PBE0-D3(BJ) predicts that the gas-phase reaction Ru(acnac)3 → Ru(acnac)2 + acnac (acnac: 4-methylamino-3-penten-2-onato) (remark: not checked against measurements) has a bond dissociation enthalpy at 298 K of 305.8 kJ/mol and a reaction entropy at 298 K and 1 bar of 233 J/(mol K).
PBE0-D3(BJ) predicts that the gas-phase reaction MoCl2(NH2)3 → MoCl2(NH2)2 + NH2 (remark: not checked against measurements) has a bond dissociation enthalpy at 298 K of 261.3 kJ/mol and a reaction entropy at 298 K and 1 bar of 189 J/(mol K).
PBE0-D3(BJ) gives the gas-phase reaction InCl3(PMe3) → InCl3 + PMe3 (remark: this method missed its lab check) a bond dissociation enthalpy at 298 K of 149.2 kJ/mol and a reaction entropy at 298 K and 1 bar of 147 J/(mol K).
ωB97M(2)//PBE0-D3(BJ) gives the gas-phase reaction Ti(MeCp)Cl3 → Ti(MeCp)Cl2 + Cl a bond dissociation enthalpy at 298 K of 363.6 kJ/mol.